{"formula": "AsCdP", "sg": "P4122", "xc": "r2SCAN", "density ρ [g/cm³]": 5.06, "energy above the lowest-energy combination of other phases [meV/atom]": 13, "cohesive energy [eV atom⁻¹]": 2.61}
{"formula": "AsIn3S3", "sg": "Cm", "xc": "HSE06", "theoretical smallest direct gap [eV]": 1.32}
{"formula": "Sc5Hf3N8", "sg": "R-3m", "xc": "Eliashberg theory (on r²SCAN's linear response, with PBEsol's spin-orbit correction)", "product λ⟨ω²⟩ of EPC constant and mean square phonon frequency in r2SCAN, with any SOC correction [meV²]": 872, "Allen-Dynes logarithmic average frequency ωln (r2SCAN, any SOC correction included) [meV]": 42.0}
{"formula": "Be4SiP4", "sg": "P-43m", "xc": "HISS", "band gap calculated with HISS [eV]": 0.25, "theoretical difference between the lowest direct and fundamental band gaps (E_dir − Eg) in HISS [eV]": 0.00}
{"formula": "Ba2Nb9O32Ta5W", "sg": "P1", "xc": "r2SCAN", "formation energy from the elements [eV atom⁻¹]": -2.91}
{"formula": "Pb2BiSn2PTe4", "sg": "Cm", "xc": "r2SCAN", "total magnetic moment per atom [Bohr magnetons per atom]": 0.00}
{"formula": "La2MgHfO6", "sg": "P21/c", "xc": "HSE06", "theoretical bandgap [eV]": 6.19}
{"formula": "NiAlSi", "sg": "F-43m", "xc": "anisotropic Eliashberg theory in PBEsol", "anisotropic Eliashberg Tc [K]": 0.1}
{"formula": "MnO6PdPt2", "sg": "R3", "xc": "r²SCAN+U", "theoretical smallest direct gap [eV]": 1.05}
{"formula": "zinc-blende BP", "case": "carriers: both", "xc": "PBEsol, with HSE06's band energies", "μn from full matrix elements, maximum over axes [cm² V⁻¹ s⁻¹]": 1700, "electron weighted mobility μw (mobility × DOS mass^(3/2)) [cm² V⁻¹ s⁻¹]": 2600, "electron momentum relaxation time [fs]": 300, "magnitude of the Seebeck coefficient at an electron concentration of 10¹⁸ cm⁻³ in that model [uV/K]": 460, "acoustic-mode share of the resistance to electron transport, to the nearest 5 percent [%]": 85, "DOS effective mass m*d of electrons with HSE06 band energies [m₀]": 1.32}
{"formula": "BeNaP", "sg": "P-6m2", "xc": "r²SCAN+rVV10", "volume [Å³ per atom]": 17.2}
{"formula": "P6TaV2", "sg": "C2/m", "xc": "r²SCAN, with independent particles", "365 nm k value of the film": 2.41, "n_film(365 nm)": 4.19}